Mg3ZnTe4 (space group P-43m), electrons by HSE06 with spin–orbit coupling → (PF/τ)_max (300 K) 3.3 ×10¹⁰ W/(m K² s), (PF/τ)_max (600 K) 9.4 ×10¹⁰ W/(m K² s), (PF/τ)_max (900 K) 22 ×10¹⁰ W/(m K² s)
trigonal K2SnAs2S6 (space group P-3), p-type transport by HSE06 with spin–orbit coupling → thermopower S with 1e+18 carriers/cm³ at 300 K 709 uV/K, thermopower S with 1e+19 carriers/cm³ at 300 K 511 uV/K, thermopower S with 1e+20 carriers/cm³ at 300 K 313 uV/K, thermopower S with 1e+21 carriers/cm³ at 300 K 119 uV/K
GeNb2O6 (space group Cc), holes by HSE06 with spin–orbit coupling → (PF/τ)_max (300 K) 7.6 ×10¹⁰ W/(m K² s), (PF/τ)_max (600 K) 14 ×10¹⁰ W/(m K² s), (PF/τ)_max (900 K) 16 ×10¹⁰ W/(m K² s)
inverse weberite MnFeF5·2H2O by r2SCAN+U and HSE06 → low-frequency dielectric constant 7.3
trigonal K2PtC2 (space group P-3m1) by r2SCAN with spin–orbit coupling (remark: The undoped crystal's own electrons and holes change the coefficient by 10 μV/K or more up to 10¹⁸ per cm³ at 600 K and up to 10¹⁹ at 900 K, and the second set's often at heavier doping and lower temperature too. Those values hang on the gap, and on giving electrons and holes the same relaxation time. r2SCAN usually makes a gap too narrow. HSE06 gives these bands a gap of 1.32 eV) → intrinsic carrier concentration at 600 K 9.8e+16 cm⁻³, intrinsic carrier concentration at 900 K 2.1e+18 cm⁻³
triclinic Na3H5Se4O16 (space group P-1), electrons in the conduction band by r2SCAN with spin–orbit coupling → thermopower S with 1e+18 carriers/cm³ at 600 K -526 uV/K, thermopower S with 1e+19 carriers/cm³ at 600 K -330 uV/K, thermopower S with 1e+20 carriers/cm³ at 600 K -149 uV/K, thermopower S with 1e+21 carriers/cm³ at 600 K -36 uV/K
Ge4SeS3 (space group P-1), at 600 K by r2SCAN+rVV10 → frequency below which phonons contribute 50% of κL 47 cm^-1, frequency below which phonons contribute 90% of κL 105 cm^-1
orthorhombic Ba4In6O13 (space group Iba2) by HSE06 with spin–orbit coupling → conductivity-to-relaxation-time ratio (undoped, a direction, 900 K) 0.00019 ×10¹⁸ per Ω m s, undoped electrical conductivity over relaxation time along the b axis at 900 K 0.00010 ×10¹⁸ per Ω m s, σc/τ (undoped, 900 K) 0.00021 ×10¹⁸ per Ω m s